formula & case & functional & remark & Pd–Te nearest-neighbour bond length for charge +1 [Å] \\
\hline
hexagonal molybdenum ditelluride & point defect Pdᵢ & HSE06 & this charge state isn't settled & 2.52 \\